Computed values

r2SCAN+rVV10 run on TiN(111) with a full layer of O in place of the next N layer, with adsorbed CO2, molecularly adsorbed at 1.08 per nm² (remark: an idealized termination) finished: shortest nonbonded distance from adsorbate O to surface Ti = 3.65 Å, largest change in C-O bond length on adsorption = 0.001 Å
ωB97X-D3(BJ) run on insertion reaction HfF4 + SiH2 → Hf(SiH2F)F3 in the gas phase finished: Hirshfeld charge on the Hf in the product = 0.90 e, Hirshfeld charge on the Si in the product = 0.24 e